Mg1 Mo1 O3 [Cc], bands: r2scan, kelvin: 600 / r2SCAN+DMFT on the frontier bands at 600 K / single-axis instantaneous local moment (frontier-band DMFT) 1.98 μ_B
iron oxyhydroxide [Cm] / r2SCAN+U+rVV10 / net spin moment 0.0 μ_B/atom